Formula, Space group, System, Functional, Result
ordered InP0.25As0.75, "Cmm2, No. 35", +2.4% biaxial strain in the (100) plane, GGA-PBE, E(ε) − E(0) 9.817 meV/atom; average of the two in-plane principal stresses (tension taken as positive) 2.280 GPa
AgCu2Sn, Amm2, +2% biaxial strain in the (100) plane, SevenNet-0 (machine-learned potential), E(ε) − E(0) 2.327 meV/atom; average of the two in-plane principal stresses (tension taken as positive) 1.100 GPa
B2NP, "R3m, No. 160", -0.8% biaxial strain in the (11-20) plane, DFT-LDA, E(ε) − E(0) 2.092 meV/atom; average of the two in-plane principal stresses (tension taken as positive) -4.989 GPa
SrCaCd4Sb4, P-3m1, +1% biaxial strain in the (0001) plane, MACE-MPA-0 (machine-learned potential), E(ε) − E(0) 1.462 meV/atom; average of the two in-plane principal stresses (tension taken as positive) 0.761 GPa
Sn2GeSi, Pmm2, +1.5% biaxial strain in the (001) plane, GFN1-xTB (tight binding), E(ε) − E(0) 2.817 meV/atom; average of the two in-plane principal stresses (tension taken as positive) 1.091 GPa
ordered W0.5Mo0.5N, "P-6m2, No. 187", +3.6% shear strain between [11-20] and [0001], PET-MAD-S 1.6 (machine-learned potential), E(ε) − E(0) 9.947 meV/atom; shearing stress (τ) 8.891 GPa
ordered In0.5Ga0.5Sb, "P3m1, No. 156", -2% biaxial strain in the (0001) plane, WC, E(ε) − E(0) 8.141 meV/atom; average of the two in-plane principal stresses (tension taken as positive) -2.117 GPa
Cd2Zn2S3Se, R3m, +3% uniaxial strain along [0001], SevenNet-0+D3(BJ) (machine-learned potential), E(ε) − E(0) 5.226 meV/atom; uniaxial normal stress (compression negative) 2.494 GPa
SnGe2Si, Cm, "+3% uniaxial strain along [100], other dimensions held", PET-OMat-S (machine-learned potential), E(ε) − E(0) 7.808 meV/atom; uniaxial normal stress (compression negative) 3.179 GPa
Sc3GaO6, "R3, No. 146", "+1% biaxial strain in the (0001) plane, other dimensions held", optB88-vdW, E(ε) − E(0) 3.441 meV/atom; average of the two in-plane principal stresses (tension taken as positive) 4.535 GPa
ordered Rb0.5K0.5H2N, "Pm, No. 6", +0.75% uniaxial strain along [100], PET-OMAD-S (machine-learned potential), E(ε) − E(0) 0.057 meV/atom; uniaxial normal stress (compression negative) 0.173 GPa
Pb2ZrSnSe6, Cm, +0.75% shear strain between [100] and [010], PET-OMat-S (machine-learned potential), E(ε) − E(0) 0.052 meV/atom; shearing stress (τ) 0.069 GPa